Calculated properties

Crystal	Space group	Case	Method	Remark	Result
(001) scheelite-type lanthanum orthoarsenate surface	-	-	RPBE	-	adsorption energy of H by RPBE 0.56 eV
(11-20) NbAl2 surface	#194	-	RPBE	-	adsorption energy of H by RPBE -0.42 eV; adsorption energy of S by RPBE -2.17 eV; adsorption energy of H less that of S by RPBE 1.75 eV
(001) Fe2Zn3 surface	#139	-	RPBE	-	adsorption energy of H by RPBE 0.25 eV
(001) V3Te2 surface	#139	-	RPBE	-	adsorption energy of H by RPBE 0.08 eV
(10-2) Pd5Se4 surface	#14	-	RPBE	-	adsorption energy of H by RPBE 0.10 eV; adsorption energy of S by RPBE 0.03 eV; adsorption energy of H less that of S by RPBE 0.07 eV
Sr7Bi3O2	I4/mmm	(001) surface	RPBE	-	adsorption energy of H by RPBE -0.96 eV
(001) TiW3 surface	#71	slab: large	RPBE	-	adsorption energy of H by RPBE -0.95 eV; adsorption energy of S by RPBE -3.08 eV; adsorption energy of H less that of S by RPBE 2.13 eV
(111) Fe2CoB2 surface	#65	slab: large	RPBE	-	adsorption energy of H by RPBE -0.46 eV; adsorption energy of Cl by RPBE -0.89 eV; adsorption energy of H less that of Cl by RPBE 0.44 eV
(10-14) Tm2GeTe surface	#166	-	RPBE	-	adsorption energy of H by RPBE 0.19 eV; adsorption energy of NH by RPBE 0.00 eV; adsorption energy of H less that of NH by RPBE 0.20 eV
Li3PdCu3	P63/m	(10-10) surface	RPBE	relaxed again to a volume 8% larger than its try's	adsorption energy of H by RPBE -0.29 eV; adsorption energy of S by RPBE -1.86 eV; adsorption energy of H less that of S by RPBE 1.57 eV
CaAu12	I4/mmm	(101) surface	RPBE	-	adsorption energy of H by RPBE -0.05 eV; adsorption energy of OH by RPBE -0.06 eV; adsorption energy of H less that of OH by RPBE 0.01 eV
(110) D03 Fe3Co surface	#225	slab: large	RPBE	-	adsorption energy of H by RPBE -0.56 eV; adsorption energy of N by RPBE -0.72 eV; adsorption energy of H less that of N by RPBE 0.16 eV
(10-10) HfTa2 surface	#194	-	RPBE	-	adsorption energy of H by RPBE -1.014 eV
(01-18) Y4AsTe3 surface	#166	-	RPBE	-	adsorption energy of H by RPBE 0.07 eV
Zr6N	P-31m	(0001) surface, slab: large	RPBE	-	adsorption energy of H by RPBE -1.036 eV
(001) TmMg7 surface	#139	-	RPBE	-	adsorption energy of H by RPBE -0.08 eV
(311) NbRuB surface	#51	-	RPBE	-	adsorption energy of H by RPBE -0.831 eV; adsorption energy of CO by RPBE -1.84 eV; adsorption energy of H less that of CO by RPBE 1.01 eV
PdPt2Bi2	#166	-	RPBE	-	adsorption energy of H by RPBE -0.17 eV; adsorption energy of S by RPBE -0.541 eV; adsorption energy of H less that of S by RPBE 0.37 eV
(100) VRu4Si3 surface	#123	slab: large	RPBE	-	adsorption energy of H by RPBE -0.50 eV; adsorption energy of OOH by RPBE 2.534 eV; adsorption energy of H less that of OOH by RPBE -3.03 eV
(010) CrB-type scandium monosilicide surface	-	-	RPBE	-	adsorption energy of H by RPBE -0.23 eV; adsorption energy of NH2 by RPBE -0.96 eV; adsorption energy of H less that of NH2 by RPBE 0.74 eV
(010) Cu2ZnSiTeS3 surface	#8	-	RPBE	-	adsorption energy of H by RPBE 0.75 eV
GdRu2B2	Fddd	(110) surface, slab: large	RPBE	-	adsorption energy of H by RPBE -0.98 eV; adsorption energy of CO by RPBE -2.344 eV; adsorption energy of H less that of CO by RPBE 1.36 eV
(001) Nb3Te2 surface	#139	-	RPBE	-	adsorption energy of H by RPBE 0.33 eV
(105) Fe2Ni3 surface	#139	slab: large	RPBE	-	adsorption energy of H by RPBE -0.475 eV
(001) scheelite hafnium germanate surface	-	-	RPBE	-	adsorption energy of H by RPBE 0.49 eV
(110) DyNi4In6 surface	#121	-	RPBE	-	adsorption energy of H by RPBE -0.54 eV; adsorption energy of OH by RPBE -1.03 eV; adsorption energy of H less that of OH by RPBE 0.49 eV
Pd3Te	I-4	(110) surface	RPBE	-	adsorption energy of H by RPBE 0.00 eV
Pt3Ge2	#62	-	RPBE	-	adsorption energy of H by RPBE -0.21 eV
(001) La5Pd2Sb surface	#140	-	RPBE	-	adsorption energy of H by RPBE -0.65 eV
NiAs-type PtBi	P63/mmc	(10-10) surface	RPBE	-	adsorption energy of H by RPBE -0.32 eV
NbW4	#166	slab: large	RPBE	-	adsorption energy of H by RPBE -0.75 eV; adsorption energy of OH by RPBE -1.091 eV; adsorption energy of H less that of OH by RPBE 0.34 eV
FeB-type hafnium monoboride	-	-	RPBE	-	adsorption energy of H by RPBE -0.98 eV; adsorption energy of CH3 by RPBE -0.28 eV